Calculated properties

Crystal; System; Functional; Remark; Quadrupole coupling C_Q of ¹⁷O [MHz]; Field-gradient asymmetry η
InGaZnO4 quenched into the amorphous state at 270 K ps⁻¹; "O atom (bonded to 3 In; 2.91 Å from the defect) at an O vacancy (charge 0; the missing O was bonded to 2 In, 1 Ga and 1 Zn; nearest metals Ga at 1.6 Å, In at 1.9 Å, Zn at 2.0 Å, In at 2.3 Å and In at 3.6 Å)"; r2SCAN; "such values missed their lab check; a learned potential made the glass"; 3.78; 0.82